| Crystal | Symmetry | System | Method | Remark | Result | expt. |
|---|---|---|---|---|---|---|
| Au2SbTe | R-3m | (11-20) surface, 4.0 Å film | GGA-PBEsol | doubtful | electronic density of states near the Fermi level (within about 0.2 eV) 0.460 states/eV per atom | - |
| La4PtAu3Ge8 | Cm | - | r²SCAN | - | LaPtGe2–LaAuGe2 mixing energy (Cmcm endmembers as reference) -3.181 meV atom⁻¹ | - |
| CdSnBi2 | I-42d | neutral Sn-on-Cd antisite, 32-atom cell, from the pure elements | LDA | doubtful: it includes the strain energy of another functional's geometry | E_form -0.09 eV | - |
| MnNiZnCd5 | Amm2 | - | r²SCAN | - | electronic density of states near the Fermi level (within about 0.4 eV) 0.389 states/eV per atom; degree of spin polarisation around EF -29.71 %; highest spin magnetic moment among all atomic sites 3.856 μ_B | - |
| hexagonal GeSb4Te7 | P-3m1 | Se substituting for Sb (site 1 of 2), 1 in 16 | r2SCAN+rVV10 | - | calculated largest spacing between adjacent energy levels near the Fermi level 0.326 eV; calculated occupied-unoccupied gap 0.000 eV | GeSb4Te7 (amorphous): optical gap = 0.5 eV (film, optical transmission) |
| La2Ni2Ga | C2/c | (100) surface, 13.6 Å film | BEEF-vdW | doubtful: it includes the strain energy of another functional's geometry | specific surface energy 0.97 J/m2 | - |
| RaSb2O6 | P-31m | germanium substituting for antimony (Ge_Sb), 1 in every 12 substituted | r2SCAN+rVV10 | - | calculated largest spacing between adjacent energy levels near the Fermi level 3.376 eV; calculated occupied-unoccupied gap 0.000 eV | - |
| Mn5Si | P-62m | neutral silicon-on-manganese antisite defect (Si_Mn) (next to 10 Mn and 2 Si), 36-site supercell | r²SCAN | - | average outward breathing displacement of the defect's nearest neighbours 0.019 Å; largest atomic shift in the host crystal 0.117 Å | - |
| VSn3S6Se2 | P2/m | In substituting for Sn (site 2 of 3), 1 in 6 | r2SCAN+D3(BJ) | - | lattice constant a 6.395 Å; lattice parameter b 3.580 Å; lattice parameter c 11.91 Å; mean distance between the dopant and its 6 nearest neighbours 2.670 Å; ΔV_atom/V_atom -0.341 % | - |
| CaRuO3 | R-3c | - | SevenNet-l3i5 (machine-learned potential) | - | formation energy from the elements -1.78 eV/atom | - |
| ScMnRuSi2 | I-4m2 | (100) facet, 7.7-Å-thick slab | GGA-PBEsol | - | specific surface energy 2.30 J/m2 | - |
| Po6Bi5AsSe3 | Cm | - | SCAN+rVV10 | doubtful: it includes the strain energy of another functional's geometry | formation energy from the elements -0.10 eV/atom | - |
| Na3GaI4 | I4/mmm | (100) facet, 6.4-Å-thick slab | r²SCAN | - | specific surface energy 0.11 J/m2 | - |
| Ti11PbAu4 | Immm | close pair | r²SCAN | - | shortest Pb–Pb distance 2.871 Å | - |
| LuFeNO | P4/mmm | - | GGA-PBEsol | - | lattice constant a 3.262 Å; lattice parameter c 4.296 Å; volumetric mass density 9.473 g/cc; average nearest-neighbour interatomic distance 2.148 Å; smallest interatomic separation 2.148 Å | - |
| In4Ga2P3Sb3 | P1 | neutral indium vacancy (V_In) (site 1 of 4), 36-site supercell | r²SCAN | - | electronic density of states near the Fermi level (within about 0.4 eV) 0.231 states/eV per atom | - |